First-principles data

We ran harmonic transition-state theory on rev-vdW-DF2 on the reaction Ru(cymene)(chd)* → Ru(chd)* + cymene* on Ru(10-15) precovered with 5.9 O per nm² (1.69 nm² cell, chd: 1,3-cyclohexadiene, cymene: p-cymene) (remark: this method missed its lab check on clean surfaces' barriers; the layer rearranges into a higher form than its reference, and a lower one may exist; an adsorbate's ring lies on the surface, and has nearly left its metal; an adsorbed state may be short-lived; it may split as it lands; the barrier may be far too high, as the path may not begin at the reactant's lowest pose; the search may have missed a lower arrangement of the layer; the path may rise further; only an estimate, as no saddle converged; may be too fast, as any rise to the separated fragments isn't counted) and found that its decadic logarithm of the forward rate coefficient in s⁻¹ at 200 °C is 5.8, its decadic logarithm of the forward rate coefficient in s⁻¹ at 300 °C is 7.1 and its decadic logarithm of the forward rate coefficient in s⁻¹ at 400 °C is 8.0.
We ran harmonic transition-state theory on r2SCAN+rVV10//rev-vdW-DF2 on the reaction TiF4* → TiF3* + F* on Al-terminated γ-TiAl(110) precovered with 17.5 Al per nm² (1.37 nm² cell) (remark: the same calculation in rev-vdW-DF2 missed its lab check on clean surfaces' barriers; the saddle has no imaginary mode on a rigid slab; the slab's lower magnetic state isn't used; may be too fast, as any rise to the separated fragments isn't counted) and found that its decadic logarithm of the forward rate coefficient in s⁻¹ at 200 °C is 3.9, its decadic logarithm of the forward rate coefficient in s⁻¹ at 300 °C is 5.6, its decadic logarithm of the forward rate coefficient in s⁻¹ at 400 °C is 6.8 and its common logarithm of the reaction probability per molecule striking the surface from the gas at 300 °C is 0.0.
When the reaction Ti(N(CH3)2)3(Cp)* → Ti(N(CH3)2)2(Cp)* + N(CH3)2* on Si-terminated C54-TiSi2(111) precovered with 2.8 (Cp) per nm² (1.82 nm² cell) is calculated with harmonic transition-state theory on optB88-vdW//rev-vdW-DF2 (remark: the same calculation in rev-vdW-DF2 missed its lab check on clean surfaces' barriers; may be too fast, as any rise to the separated fragments isn't counted), the decadic logarithm of the forward rate coefficient in s⁻¹ at 200 °C is -2.8, the decadic logarithm of the forward rate coefficient in s⁻¹ at 300 °C is -0.4, the decadic logarithm of the forward rate coefficient in s⁻¹ at 400 °C is 1.4 and the log10 of the reactive sticking probability at 300 °C, assuming no blocking by the layer is -10.5.
We ran harmonic transition-state theory on rev-vdW-DF2 on the reaction Al(CH3CH(CH2)CH3)3* → Al(CH3CH(CH2)CH3)2* + CH3CH(CH2)CH3* on Al-terminated NiAl(100) (remark: this method missed its lab check on barriers) and found that its decadic logarithm of the forward rate coefficient in s⁻¹ at 200 °C is 12.3, its decadic logarithm of the forward rate coefficient in s⁻¹ at 300 °C is 12.3, its decadic logarithm of the forward rate coefficient in s⁻¹ at 400 °C is 12.4, its log10 of the reverse reaction rate per site in s⁻¹ at unit coverages and 300 °C is 2.9 and its common logarithm of the reaction probability per molecule striking the surface from the gas at 300 °C is 0.0.
We ran harmonic transition-state theory on optB88-vdW//rev-vdW-DF2 on CH4* → CH3* + H* on Al/Ir-terminated IrAl(110) with 7.8 CH3 per nm² already adsorbed (supercell area of 1.02 nm²) (remark: the same calculation in rev-vdW-DF2 missed its lab check on clean surfaces' barriers; the barrier may be too high, as the path starts above the reactants' lowest state) and found that its decadic logarithm of the forward rate coefficient in s⁻¹ at 200 °C is -11.9, its decadic logarithm of the forward rate coefficient in s⁻¹ at 300 °C is -8.2, its decadic logarithm of the forward rate coefficient in s⁻¹ at 400 °C is -5.6, its log10 of the reverse reaction rate per site in s⁻¹ at unit coverages and 300 °C is 8.2 and its log10 of the reactive sticking probability at 300 °C, assuming no blocking by the layer is -19.4.
We ran harmonic transition-state theory on optB88-vdW//rev-vdW-DF2 on cyclo[C(CH3)CH(SiI2)CHCHCH]* → (MeCp)* + SiI2* on the Sc/Si-terminated ScSi(010) surface (c < a < b setting) (remark: the same calculation in rev-vdW-DF2 missed its lab check on barriers; a reactant or product has no intact minimum) and found that its decadic logarithm of the forward rate coefficient in s⁻¹ at 200 °C is 8.6, its decadic logarithm of the forward rate coefficient in s⁻¹ at 300 °C is 9.4 and its decadic logarithm of the forward rate coefficient in s⁻¹ at 400 °C is 9.9.
We ran harmonic transition-state theory on rev-vdW-DF2 on the reaction SiCl4* → SiCl3* + Cl* on Si-terminated TaSi2(10-12) precovered with 3.9 N(CH3)2 per nm² (1.53 nm² cell) (remark: this method missed its lab check on clean surfaces' barriers; the barrier may be too low, as DFT didn't follow the whole path; may be too fast, as any rise to the separated fragments isn't counted) and found that its decadic logarithm of the forward rate coefficient in s⁻¹ at 200 °C is 1.0, its decadic logarithm of the forward rate coefficient in s⁻¹ at 300 °C is 3.2, its decadic logarithm of the forward rate coefficient in s⁻¹ at 400 °C is 4.7 and its log10 of the reactive sticking probability at 300 °C, assuming no blocking by the layer is -9.6.
When the reaction Pt(CH3)2(CO)2* → Pt(CH2)(CH3)(CO)2* + H* on Si-terminated PtSi(011) (axes b < a < c) precovered with 3.8 N(CH3)2 per nm² (supercell area of 1.58 nm²) is calculated with harmonic transition-state theory on optB88-vdW//rev-vdW-DF2 (remark: the same calculation in rev-vdW-DF2 missed its lab check on clean surfaces' barriers; may be too fast, as any rise to the separated fragments isn't counted), the decadic logarithm of the forward rate coefficient in s⁻¹ at 200 °C is 0.2, the decadic logarithm of the forward rate coefficient in s⁻¹ at 300 °C is 2.5, the decadic logarithm of the forward rate coefficient in s⁻¹ at 400 °C is 4.1 and the log10 of the reactive sticking probability at 300 °C, assuming no blocking by the layer is -9.8.
When the reaction CO* → C* + O* on Al/Cu-terminated θ-CuAl2(101) is calculated with harmonic transition-state theory on rev-vdW-DF2 (remark: this method missed its lab check on barriers), the decadic logarithm of the forward rate coefficient in s⁻¹ at 200 °C is 6.7, the decadic logarithm of the forward rate coefficient in s⁻¹ at 300 °C is 7.7, the decadic logarithm of the forward rate coefficient in s⁻¹ at 400 °C is 8.4 and the common logarithm of the reaction probability per molecule striking the surface from the gas at 300 °C is -2.9.
When the reaction Mo(CH2CHCH2)Cp(CO)2* → Mo(CH2CHCH)Cp(CO)2* + H* on Mo(110) precovered with 9.1 NH per nm² (1.75 nm² cell) is calculated with harmonic transition-state theory on rev-vdW-DF2 (remark: this method missed its lab check on clean surfaces' barriers; the layer has a lower arrangement that the search missed; the layer rearranges into a higher form than its reference, and a lower one may exist; may be too fast, as any rise to the separated fragments isn't counted), the decadic logarithm of the forward rate coefficient in s⁻¹ at 200 °C is 3.6, the decadic logarithm of the forward rate coefficient in s⁻¹ at 300 °C is 5.2, the decadic logarithm of the forward rate coefficient in s⁻¹ at 400 °C is 6.4 and the log10 of the reactive sticking probability at 300 °C, assuming no blocking by the layer is 0.0.
When the surface reaction Rh(cyclo[C(CHCH3)CHCHCHCH])(cod)(ads) → Rh(cod)(ads) + cyclo[C(CHCH3)CHCHCHCH](ads) on Rh(111) (cod: 1,5-cyclooctadiene) is calculated with harmonic transition-state theory on RPBE//rev-vdW-DF2 (remark: an adsorbate's ring lies on the surface, and has nearly left its metal), the decadic logarithm of the forward rate coefficient in s⁻¹ at 200 °C is 13.0, the decadic logarithm of the forward rate coefficient in s⁻¹ at 300 °C is 13.1 and the decadic logarithm of the forward rate coefficient in s⁻¹ at 400 °C is 13.1.
We ran harmonic transition-state theory on optB88-vdW//rev-vdW-DF2 on the reaction Ir(CH2CH)(C2H4)(acac)* → Ir(CH2CH)(acac)* + C2H4* on Ir(100) (acac: acetylacetonate) (remark: the same calculation in rev-vdW-DF2 missed its lab check on barriers; DFT didn't follow the whole path) and found that its decadic logarithm of the forward rate coefficient in s⁻¹ at 200 °C is 7.3, its decadic logarithm of the forward rate coefficient in s⁻¹ at 300 °C is 8.3, its decadic logarithm of the forward rate coefficient in s⁻¹ at 400 °C is 9.0 and its log10 of the reverse reaction rate per site in s⁻¹ at unit coverages and 300 °C is 7.5.
When the reaction Si3H8* → SiH3SiH2* + SiH3* on Si-terminated CoSi2(111) precovered with 2.7 Me-amd per nm² (1.49 nm² cell, Me-amd: N,N'-dimethylacetamidinate) is calculated with harmonic transition-state theory on rev-vdW-DF2 (remark: this method missed its lab check on clean surfaces' barriers; the layer has a lower arrangement that the search missed; the barrier may be too high, as the path starts above the reactants' lowest state; the layer rearranges into a higher form than its reference, and a lower one may exist), the decadic logarithm of the forward rate coefficient in s⁻¹ at 200 °C is -0.8, the decadic logarithm of the forward rate coefficient in s⁻¹ at 300 °C is 1.3, the decadic logarithm of the forward rate coefficient in s⁻¹ at 400 °C is 2.9 and the log10 of the reactive sticking probability at 300 °C, assuming no blocking by the layer is -11.4.
We ran harmonic transition-state theory on r2SCAN+rVV10//rev-vdW-DF2 on CH3NC(CH3)NCH2* → CH3NC(CH2)NCH2* + H* on η2-CuAl(001) (Al/Cu-terminated, axis convention b < c < a) (remark: the same calculation in rev-vdW-DF2 missed its lab check on barriers) and found that its decadic logarithm of the forward rate coefficient in s⁻¹ at 200 °C is -2.7, its decadic logarithm of the forward rate coefficient in s⁻¹ at 300 °C is 0.0, its decadic logarithm of the forward rate coefficient in s⁻¹ at 400 °C is 1.9, its log10 of the reverse reaction rate per site in s⁻¹ at unit coverages and 300 °C is 6.7 and its common logarithm of the reaction probability per molecule striking the surface from the gas at 300 °C is 0.0.
We ran harmonic transition-state theory on r2SCAN+rVV10//rev-vdW-DF2 on splitting of Al(C2H5)F* into AlF* + C2H5* on the mixed aluminum/ruthenium-terminated RuAl(110) surface (remark: the same calculation in rev-vdW-DF2 missed its lab check on barriers; the slab's lower magnetic state isn't used) and found that its decadic logarithm of the forward rate coefficient in s⁻¹ at 200 °C is 11.5, its decadic logarithm of the forward rate coefficient in s⁻¹ at 300 °C is 11.6, its decadic logarithm of the forward rate coefficient in s⁻¹ at 400 °C is 11.7 and its log10 of the reverse reaction rate per site in s⁻¹ at unit coverages and 300 °C is 8.1.
When the reaction Hf(cyclo[CCHCHCHCH])Cp(NH)* → Hf(cyclo[CCHCHCHCH])(Cp)* + NH* on Hf/N-terminated HfN(100) is calculated with harmonic transition-state theory on RPBE//rev-vdW-DF2, the decadic logarithm of the forward rate coefficient in s⁻¹ at 200 °C is -11.6, the decadic logarithm of the forward rate coefficient in s⁻¹ at 300 °C is -7.5, the decadic logarithm of the forward rate coefficient in s⁻¹ at 400 °C is -4.6 and the log10 of the reverse reaction rate per site in s⁻¹ at unit coverages and 300 °C is 5.8.
We ran harmonic transition-state theory on optB88-vdW//rev-vdW-DF2 on the reaction AlH(CH3)2* → Al(CH3)2* + H* on Al-terminated Al3Ta(110) precovered with 17.9 Ta per nm² (1.4 nm² cell) (remark: the same calculation in rev-vdW-DF2 missed its lab check on clean surfaces' barriers; it may split as it lands) and found that its decadic logarithm of the forward rate coefficient in s⁻¹ at 200 °C is 11.6, its decadic logarithm of the forward rate coefficient in s⁻¹ at 300 °C is 12.0 and its decadic logarithm of the forward rate coefficient in s⁻¹ at 400 °C is 12.2.
We ran harmonic transition-state theory on optB88-vdW//rev-vdW-DF2 on the reaction Ni(CH2CHCH2)(Cp)* → Ni(Cp)* + CH2CHCH2* on Si-terminated NiSi2(111) precovered with 15.6 Ni per nm² (supercell area of 1.15 nm²) (remark: the same calculation in rev-vdW-DF2 missed its lab check on clean surfaces' barriers; DFT didn't follow the whole path) and found that its decadic logarithm of the forward rate coefficient in s⁻¹ at 200 °C is 6.6, its decadic logarithm of the forward rate coefficient in s⁻¹ at 300 °C is 7.8, its decadic logarithm of the forward rate coefficient in s⁻¹ at 400 °C is 8.6, its log10 of the reverse reaction rate per site in s⁻¹ at unit coverages and 300 °C is 3.8 and its common logarithm of the reaction probability per molecule striking the surface from the gas at 300 °C is 0.0.
When the formation of AlF2* and N(CH3)2* from Al(N(CH3)2)F2* on the Ni2Al3(10-11) surface terminated by aluminum is calculated with harmonic transition-state theory on r2SCAN+rVV10//rev-vdW-DF2 (remark: the same calculation in rev-vdW-DF2 missed its lab check on barriers; the barrier may be far too high, as the path may not begin at the reactant's lowest pose), the decadic logarithm of the forward rate coefficient in s⁻¹ at 200 °C is 2.0, the decadic logarithm of the forward rate coefficient in s⁻¹ at 300 °C is 3.9, the decadic logarithm of the forward rate coefficient in s⁻¹ at 400 °C is 5.3, the log10 of the reverse reaction rate per site in s⁻¹ at unit coverages and 300 °C is 7.7 and the common logarithm of the reaction probability per molecule striking the surface from the gas at 300 °C is 0.0.
We ran harmonic transition-state theory on optB88-vdW//rev-vdW-DF2 on the reaction cyclo[CH(CH3)CH2CH2CH2CH2]* → cyclo[C(CH3)CH2CH2CH2CH2]* + H* on Al-terminated D023-ZrAl3(110) (remark: the same calculation in rev-vdW-DF2 missed its lab check on barriers) and found that its decadic logarithm of the forward rate coefficient in s⁻¹ at 200 °C is -2.0, its decadic logarithm of the forward rate coefficient in s⁻¹ at 300 °C is 0.5, its decadic logarithm of the forward rate coefficient in s⁻¹ at 400 °C is 2.2, its log10 of the reverse reaction rate per site in s⁻¹ at unit coverages and 300 °C is 2.5 and its common logarithm of the reaction probability per molecule striking the surface from the gas at 300 °C is -10.7.
We ran harmonic transition-state theory on optB88-vdW//rev-vdW-DF2 on Cl loss from SiH3Cl* to give SiH3* and Cl* on the Si-terminated (112) facet of tetragonal-phase MoSi2 already carrying 16.9 F adatoms per nm² (supercell area of 1.24 nm²) (remark: the same calculation in rev-vdW-DF2 missed its lab check on clean surfaces' barriers; the surface itself rearranges; the layer has a lower arrangement that the search missed; may include a further rebuilding of the surface) and found that its decadic logarithm of the forward rate coefficient in s⁻¹ at 200 °C is -19.2, its decadic logarithm of the forward rate coefficient in s⁻¹ at 300 °C is -13.9 and its decadic logarithm of the forward rate coefficient in s⁻¹ at 400 °C is -10.2.
When the reaction CH3CH2CH2C* → CH3CH2CHC* + H* on Ni/Si-terminated NiSi(010) (axes b < a < c) is calculated with harmonic transition-state theory on optB88-vdW//rev-vdW-DF2 (remark: the same calculation in rev-vdW-DF2 missed its lab check on barriers), the decadic logarithm of the forward rate coefficient in s⁻¹ at 200 °C is 7.1, the decadic logarithm of the forward rate coefficient in s⁻¹ at 300 °C is 8.1, the decadic logarithm of the forward rate coefficient in s⁻¹ at 400 °C is 8.8 and the log10 of the reverse reaction rate per site in s⁻¹ at unit coverages and 300 °C is 5.8.
We ran harmonic transition-state theory on rev-vdW-DF2 on CH2CHCH(ads) → CHCHCH(ads) + H(ads) on Si-terminated Mo5Si3(110) (remark: this method missed its lab check on barriers) and found that its decadic logarithm of the forward rate coefficient in s⁻¹ at 200 °C is 5.0, its decadic logarithm of the forward rate coefficient in s⁻¹ at 300 °C is 6.5, its decadic logarithm of the forward rate coefficient in s⁻¹ at 400 °C is 7.5 and its log10 of the reverse reaction rate per site in s⁻¹ at unit coverages and 300 °C is 4.4.
We ran harmonic transition-state theory on RPBE//rev-vdW-DF2 on the reaction W(cyclo[CCHCHCHCHCH])(C6H6)* → W(C6H6)* + cyclo[CCHCHCHCHCH]* on W(110) (remark: an adsorbate's ring lies on the surface, and has nearly left its metal) and found that its decadic logarithm of the forward rate coefficient in s⁻¹ at 200 °C is 7.8, its decadic logarithm of the forward rate coefficient in s⁻¹ at 300 °C is 8.9, its decadic logarithm of the forward rate coefficient in s⁻¹ at 400 °C is 9.6 and its log10 of the reverse reaction rate per site in s⁻¹ at unit coverages and 300 °C is 11.1.
We ran harmonic transition-state theory on r2SCAN+rVV10//rev-vdW-DF2 on the reaction SiH3N(CH3)2* → SiH2N(CH3)2* + H* on Si-terminated MnP-type RhSi(011) (axes b < a < c) precovered with 10.1 F per nm² (1.58 nm² cell) (remark: the same calculation in rev-vdW-DF2 missed its lab check on clean surfaces' barriers; the surface itself rearranges; the layer rearranges into a lower form than its reference; it may split as it lands; the layer has a lower arrangement that the search missed; counts from the reactant's rearranged layer; may include a further rebuilding of the surface; may be too fast, as any rise to the separated fragments isn't counted) and found that its decadic logarithm of the forward rate coefficient in s⁻¹ at 200 °C is 10.8, its decadic logarithm of the forward rate coefficient in s⁻¹ at 300 °C is 11.1 and its decadic logarithm of the forward rate coefficient in s⁻¹ at 400 °C is 11.3.